Calculated properties

Q: What does PET-OMat-S (machine-learned potential) give for FePtPdNi (Pmmm)?
A: The atomic volume is 13.6 Å³ per atom.

Q: What does PET-OMat-S (machine-learned potential) give for Pt2Ni2GeSi3 (Pm) (remark: without LO-TO splitting)?
A: The highest optical phonon frequency at Γ is 373 1/cm.

Q: What does PET-OMat-S (machine-learned potential) give for MgCd2Hg3Se6 (P3m1, trigonal)?
A: The atomic volume is 29.8 Å³ per atom.

Q: What does HSE06@PBE give for Mg2SnGeO6 (R3, rhombohedral) (shear strain of +2.25% between the [1-100] and [0001] directions)?
A: The computed E_gap is 5.16 eV.

Task: estimate the HSE06@PBE result for Y2GeSiO7 (Cm) (-1% biaxial strain in the (010) plane).
Answer: computed E_gap 6.20 eV

Task: estimate the r²SCAN result for Y3Sc2InN6 (P2/m, monoclinic).
Answer: atomic volume 13.4 Å³ per atom

Task: estimate the HSE06@PBE result for CsKGe2Br6 (Pm, monoclinic) (-3% [100] uniaxial strain).
Answer: computed lowest direct band-gap energy E_dir 3.962 eV

Task: estimate the HSE06 result for a sheet of ZrSSe (remark: doubtful).
Answer: electron affinity (EA) 4.96 eV

Task: estimate the r2SCAN+rVV10 result for NbMo3S8 (Imm2, orthorhombic) (-0.5% isotropic strain within the (001) plane) (remark: doubtful).
Answer: density of electronic states g(E) within roughly 0.4 eV on either side of the Fermi level 0.228 states/eV per atom

Q: What does PET-OMat-S (machine-learned potential) give for HgCd3S2Te2 (P3m1)?
A: The Voigt–Reuss–Hill shear modulus is 12.70 GPa, the E_VRH is 34.54 GPa, the elastic modulus C11 is 59.78 GPa, the elastic modulus C12 is 33.53 GPa, the elastic modulus C13 is 28.83 GPa and the elastic modulus C33 is 67.61 GPa.

In experiments on CdSiP2 (chalcopyrite, I-42d) at ambient pressure, the smallest direct gap is 2.75 eV (300 K, A, B, C transitions unresolved, electroreflectance).
Q: What does GGA-PBE give for cadmium silicon diphosphide (P-4m2, tetragonal) (at a pressure of 2 GPa)?
A: The computed lowest direct band-gap energy E_dir is 0.515 eV.

Q: What does PET-OMat-S (machine-learned potential) give for TaZrCN (P3m1, trigonal)?
A: The Voigt–Reuss–Hill shear modulus is 111.1 GPa, the E_VRH is 288.5 GPa, the elastic modulus C11 is 414.1 GPa, the elastic modulus C12 is 144.3 GPa, the elastic modulus C13 is 112.7 GPa and the elastic modulus C33 is 593.0 GPa.

Q: What does LDA give for InGaO3 (R-3, rhombohedral)?
A: The CBM effective mass is 0.16 mₑ.

Task: estimate the GGA-PBE result for Sr2CeWS6 (P4/mmm, tetragonal) (at a pressure of 2 GPa) (remark: doubtful).
Answer: net magnetic moment μ 0.03 μB/atom

Task: estimate the LDA (VWN) result for Cd3Bi2S2Cl8 (C2/m, monoclinic).
Answer: CBM effective mass 0.71 mₑ

Task: estimate the MS2 result for GaY5N6 (P-6m2, hexagonal).
Answer: CBM effective mass 0.35 mₑ

Task: estimate the r²SCAN result for Ti3Mo3Al2C4 (P3m1, trigonal).
Answer: atomic volume 12.4 Å³ per atom

Task: estimate the vdW-DF-cx result for InGaSe2 (P6_3mc, hexagonal).
Answer: CBM effective mass 0.08 mₑ

Task: estimate the LDA result for WRe2SnTe8 (Pm, monoclinic).
Answer: computed E_gap 0.00 eV

Q: What does GGA-PBEsol give for ZrTiCu2 (Amm2, orthorhombic) (+1.6% isotropic strain within the (100) plane)?
A: The density of electronic states g(E) within roughly 0.2 eV on either side of the Fermi level is 1.157 states/eV per atom, the avg. Fermi velocity vF is 2.004 10⁵ m/s, the elastic strain energy is 3.521 meV atom⁻¹ and the mean in-plane normal stress in the tension-positive convention is 2.553 GPa.

Q: What does PET-OMat-S (machine-learned potential) give for HfSn3O8 (P2/m)?
A: The atomic volume is 12.7 Å³ per atom.

Task: estimate the r²SCAN result for InCu2VF7 (Imma, orthorhombic).
Answer: net magnetic moment μ 0.25 μB/atom

Q: What does r²SCAN give for a 2D slab of TiPTe3 (remark: doubtful)?
A: The net magnetic moment μ is 0.22 μB/atom.

Q: What does PBE+D3(BJ) give for WMoSe4 (P-6m2, hexagonal)?
A: The E_form is -0.62 eV/atom.

Q: What does GGA-PBE give for CdSn3Te4 (Pm-3m, cubic)?
A: The atomic volume is 31.8 Å³ per atom.

Q: What does BLYP give for a sheet of MoS2 (+2.4% biaxial strain in its plane)?
A: The softest optical mode frequency at q = 0 (negative if unstable) is 252.9 1/cm.

Q: What does PET-OMat-S (machine-learned potential) give for Cu2OSe (C2, monoclinic)?
A: The softest optical mode frequency at q = 0 (negative if unstable) is 127.0 1/cm.

Q: What does PBE+D3(BJ) give for ScTaCl8 (P2, monoclinic) (remark: doubtful)?
A: The orientationally averaged effective hole mass (harmonic average) is 2.238 mₑ.

Q: What does r²SCAN give for Al4P2AsSb (Pmm2) (-3% biaxial strain in the (010) plane)?
A: The elastic strain energy is 20.98 meV atom⁻¹ and the mean in-plane normal stress in the tension-positive convention is -4.969 GPa.

Task: estimate the GLLB-SC result for Li8HfO6 (R-3, rhombohedral) ((0001) biaxial strain, ε∥ = +2%, ε⊥ = 0).
Answer: CBM effective mass 0.66 mₑ

Q: What does r2SCAN+rVV10 give for NaVO2 (C2/m, monoclinic) ((100) biaxial strain, ε∥ = +2.4%, ε⊥ = 0)?
A: The net magnetic moment μ is 0.00 μB/atom.

Q: What does MACE-MPA-0 (machine-learned potential) give for Zn4S2SeTe (Pmm2)?
A: The E_form is -0.67 eV/atom.